First-principles data

Ta$_3$SBr$_7$ [Cm, no. 8], uniaxial [010] strain of -1.5% by r²SCAN+D3(BJ) -> spectral reflectance at 589 nm 23.30 %, index of refraction n for 589 nm light 2.863, extinction coefficient at 589 nm 0.086, index of refraction n for 193 nm light 2.555, extinction coefficient at 193 nm 1.166